Task: estimate the DFT-HSE06 result for the (100) surface of MgAc2O4 (I4/mmm, #139) (3.9 Å thin film).
Answer: average nearest-neighbour interatomic distance 2.212 Å, slab thickness d between the centres of the outermost atoms 2.632 Å and closest atom–atom distance 1.972 Å

Task: estimate the DFT-r2SCAN result for the (10-10) surface of Ru3Ir2Co (P-3m1, #164) (4.6 Å thin film).
Answer: average nearest-neighbour interatomic distance 2.538 Å, slab thickness d between the centres of the outermost atoms 3.543 Å and closest atom–atom distance 2.403 Å

Task: estimate the DFT-PBEsol result for the (001) surface of scheelite-type EuMoO4 (8.6 Å thin film).
Answer: average nearest-neighbour interatomic distance 1.893 Å, slab thickness d between the centres of the outermost atoms 7.580 Å and closest atom–atom distance 1.758 Å

Q: What does DFT-PBEsol give for the (110) surface of AuAgIn (I4mm) (11.2 Å film)?
A: The average nearest-neighbour interatomic distance is 2.822 Å, the slab thickness d between the centres of the outermost atoms is 9.745 Å and the closest atom–atom distance is 2.805 Å.

Task: estimate the DFT-r2SCAN result for the (110) surface of Y2ZnIn (Fm-3m) (10.3 Å film).
Answer: average nearest-neighbour interatomic distance 3.138 Å, slab thickness d between the centres of the outermost atoms 7.991 Å and closest atom–atom distance 3.091 Å

Task: estimate the DFT-r2SCAN result for the (001) surface of FeCo6Ni2 (Immm, #71) (10.5 Å thin film).
Answer: average nearest-neighbour interatomic distance 2.434 Å, slab thickness d between the centres of the outermost atoms 9.011 Å and closest atom–atom distance 2.426 Å

Task: estimate the DFT-r2SCAN result for the (100) surface of LaRhNiAl2 (P4/nmm) (4.3 Å film).
Answer: average nearest-neighbour interatomic distance 2.461 Å, slab thickness d between the centres of the outermost atoms 3.525 Å and closest atom–atom distance 2.383 Å

Task: estimate the DFT-r2SCAN result for the (010) surface of InBNP (Cm, #8) (4.5 Å thin film).
Answer: average nearest-neighbour interatomic distance 1.730 Å, slab thickness d between the centres of the outermost atoms 3.901 Å and closest atom–atom distance 1.321 Å